First-principles data

CsTaTe3 (P6_3/mmc, No. 194) / HSEsol / theoretical band gap Eg 0.00 eV
CsBi2F7 (Fm-3m, No. 225) / r2SCAN+rVV10 / ρ 6.14 g/cm^3 / energy relative to competing phases 352 meV atom⁻¹ / cohesion energy 3.62 eV/atom
BaCoF6 (R-3m, No. 166) / r2SCAN+U / maximum on-site magnetic moment 0.90 μ_B / μ0M 0.00 T / E(lowest non-FM order) − E(FM) -1 meV per magnetic atom
Ba2NiSb2 (Ibam) / r2SCAN+rVV10 / volume 33.5 A^3/atom
La2Au7Sb3 (P321, No. 150) / PBE / ρ 11.89 g/cm^3 / energy relative to competing phases 72 meV atom⁻¹ / cohesion energy 3.63 eV/atom / electronic density of states at the Fermi level N(EF) 0.46 per eV per atom
SbO2 (Pna2_1, No. 33) / r²SCAN / ρ 6.52 g/cm^3 / energy relative to competing phases -83 meV atom⁻¹ / cohesion energy 4.24 eV/atom [expt.: density = 6.59 g/cm³ (cervantite); SbO2 (phase not stated): cohesive energy = 4.1853 eV per atom (0 K)]
K3TeO3F3 (R3, No. 146) / r2SCAN+rVV10 / formation energy from the elements -2.19 eV/atom
RbBrF2 (I4/mcm, No. 140) / HSE06 / theoretical minimum direct band gap 4.39 eV
Rb3Au7 (Cmmm, No. 65) / HSEsol / net magnetic moment μ 0.00 μB/atom
Ca3Fe2O5Br2 (I4/mmm) / r2SCAN+rVV10 / net magnetic moment μ 0.00 μB/atom
ZnBrCl (Pmm2, No. 25) / r2SCAN+rVV10 / net magnetic moment μ 0.00 μB/atom
FeCl3 (Imm2, No. 44) / r2SCAN+U / maximum on-site magnetic moment 3.83 μ_B / μ0M 0.00 T / E(lowest non-FM order) − E(FM) -42 meV per magnetic atom [expt.: FeCl3 (rhombohedral): ordered moment = 4.3 μB (for Fe, neutron diffraction)]